Computed values

Task: estimate the mBEEF result for Cr2InB [P6_3/mmc].
Answer: net moment 0.73 μB/atom

Task: estimate the PBEsol+SOC result for ErWO4 [Cmmm].
Answer: net moment 0.31 μB/atom

Task: estimate the LAK result for Y3MoO6 [R-3].
Answer: net moment 0.30 μB/atom

Q: What does BLYP+U give for GdCuO2 [P63/mmc]?
A: The net moment is 1.75 μB/atom.

Task: estimate the rev-vdW-DF2 result for Fe2Ni3Au [P4/mmm] (on the lattice of Fe2Ni3Cu).
Answer: net moment 1.09 μB/atom

Task: estimate the PBEsol result for Na2MnSnS4 [I-4] (+3% biaxial strain in the (001) plane, other dimensions held) (remark: doubtful: it relaxed to a cell whose proportions differ from the given one's by over 8%).
Answer: net moment 0.00 μB/atom

Q: What does LDA give for LiRuF6 [R-3]?
A: The net moment is 0.37 μB/atom.

Task: estimate the r2SCAN result for 1T-manganese diselenide [P-3m1] (+0.75% biaxial strain in the (0001) plane).
Answer: net moment 1.01 μB/atom
When MnSe2 (P-3m1) is measured, the saturation moment per atom is 1.3 μB (monolayer, film, approximate, MBE-grown on GaSe-seeded GaAs).

Task: estimate the HSE06 result for TiAg [Pmma].
Answer: net moment 0.75 μB/atom

Q: What does BEEF-vdW give for YMn2Ge2 [I4/mmm]?
A: The net moment is 0.83 μB/atom.

Q: What does r2SCAN+rVV10 give for Fe3Ni3Zn2C2 [Fmmm]?
A: The net moment is 0.70 μB/atom.

Task: estimate the r2SCAN result for CsKMnF2Cl4 [I-4m2].
Answer: net moment 0.33 μB/atom

Q: What does revTPSS give for VIrO4 [Cmmm]?
A: The net moment is 0.12 μB/atom.

Q: What does PBEsol give for TiFeCuIn [F-43m] (remark: not the ground state)?
A: The net moment is 0.30 μB/atom.

Q: What does HSE06 give for La2FeSn [R3m] (remark: not the ground state; doubtful: it relaxed to a cell whose proportions differ from the given one's by over 8%)?
A: The net moment is 0.51 μB/atom.

Q: What does PBEsol+SOC give for SrCoZn6 [P4/mmm]?
A: The net moment is 0.10 μB/atom.